Simulation summary

PBE gives an atomically thin sheet of HfSeTe (+1.2% biaxial strain in its plane) a strain-induced change in total energy of 1.917 meV per atom and a mean in-plane 2D stress (positive = tensile) of 0.419 N/m. PET-OMat-S (machine-learned potential) gives CoAu₂Ag (space group C2/m) (+0.8% uniaxial strain along [100]) a strain-induced change in total energy of 0.202 meV per atom and a uniaxial stress (+ tensile, − compressive) of 0.477 GPa.